DFT results

optB88-vdW//r2SCAN+rVV10 run on clean Ru(0001) surface, reaction Hf(NEtMe)4 → Hf(NEtMe)3* + NEtMe* (Hf(NEtMe)4 = tetrakis(ethylmethylamido)hafnium) at a full inhibitor layer of bis(dimethylamino)dimethylsilane (bound by SiMe2(NMe2)2 → SiC6H17N2* + ½ H2; 1.9 per nm²), 1.57 nm² periodic slab model (remark: not checked against measurements; a product has no bond to the surface, and might desorb; other bonds change too; the inhibitors move aside, over an unknown barrier) finished: final-state energy with products adsorbed, relative to reactants at infinite separation = 0.97 eV
rev-vdW-DF2 run on CH3OH* fragmentation step giving CH3* + OH* on an Mo(110) slab (remark: not checked against measurements) finished: ΔrE for separately adsorbed species = -1.97 eV